Compound & Case & Method & Remark & Result \\
\hline
amorphous HfO2 with 6.7 OH per nm² & HfCl4 adsorbed on a full inhibitor layer of dichlorodimethylsilane (bound by SiMe2Cl2 + H* → SiC2H6Cl* + HCl; 3.3 per nm²), less one molecule per cell,, 1.19 nm² cell & rev-vdW-DF2//r²SCAN+rVV10 & not checked against measurements; one patch of a glass that a learned potential made & molecular E$_{ads}$, negative for exothermic adsorption -0.88 eV \\
clean TiN(100) & reaction MoCl5 → MoCl4* + Cl* at a full inhibitor layer of iodoethane (bound by EtI → C2H5* + I*; 1.7 per nm²), 1.78 nm² cell, gas at 10 Pa & transition-state theory on r²SCAN+rVV10 & not checked against measurements; its electronic state is in doubt; the inhibitors move aside, over an unknown barrier; the product can fall back, so it assumes a further step that takes 1 s; with estimated vibrations & lg(r$_{net}$ / s⁻¹) per site, competing pathways excluded, T = 250 °C -1.5; lg(r$_{net}$ / s⁻¹) per site, competing pathways excluded, T = 400 °C -1.1; lg(r$_{net}$ / s⁻¹) per site, competing pathways excluded, T = 550 °C -0.8 \\
amorphous SiO2 with 4.1 OH per nm² & reaction [C4H12NSi]* + RuCpEt(CO)2 → [C4H12NSi]Ru(C5H5)Et(CO)* + CO (RuCpEt(CO)2 = dicarbonyl(cyclopentadienyl)(ethyl)ruthenium) at a full inhibitor layer of bis(dimethylamino)dimethylsilane (bound by SiMe2(NMe2)2 + H* → SiC4H12N* + C2H7N; 2.1 per nm²), less one molecule per cell,, 1.45 nm² cell, gas at 10 Pa & transition-state theory on ωB97M-V//r²SCAN+rVV10 & not checked against measurements; an unconfirmed saddle; one patch of a glass that a learned potential made; the reference layer relaxed to a lower form; the slab has a lower form; with estimated vibrations & base-10 logarithm of the unimolecular rate constant from the adsorbed state in s⁻¹ at 250 °C -8.9 \\
Ru (0001), bare & tetrakis(dimethylamido)hafnium adsorbed on a full inhibitor layer of octylphosphonic acid (bound by OctPO3H2 → PC8H18O3* + ½ H2; 5.7 per nm²), less one molecule per cell,, 1.57 nm² cell & transition-state theory on r²SCAN+rVV10 & not checked against measurements; the reference layer relaxed to a lower form; with estimated vibrations & log10 of the rate coefficient for molecular desorption in s⁻¹ at 150 °C 11.6 \\
W (110), bare & reaction C5H15N2Si* → CH3* + C4H12N2Si* at a full inhibitor layer of tris(dimethylamino)(methyl)silane (bound by SiMe(NMe2)3 → SiC5H15N2* + C2H6N*; 1.3 per nm²), 1.48 nm² cell & RPBE//r²SCAN+rVV10 & r2SCAN+rVV10 missed its lab check on layers' densities and losses; the products may lie far above their lowest places & reaction energy before product desorption 0.82 eV \\